Calculated properties

When Al on an interfacial Si site (coincidence interface, Si-terminated CoSi2(111) / N-terminated WC-type TaN(0001)) (site of lowest segregation energy, one solute atom per 0.86 nm², near-coincidence match of 7:12 surface cells, in-plane rotation 10.9°, misfit accommodated by straining TaN -2.2% and -2.2%) is calculated with DFT-r2SCAN (remark: an idealized interface, with no sites tried inside the TaN; a lower structure may exist; the clean interface may be only metastable), the shortest Al-N distance from the solute is 1.83 angstrom, the shortest Al-Co distance from the solute is 2.31 angstrom, the Bader charge of the Al solute is 2.42 e, the magnetic moment of the Al solute (Hirshfeld) is 0.00 μB and the aluminum solute atomic volume from Voronoi analysis is 10.2 Å3.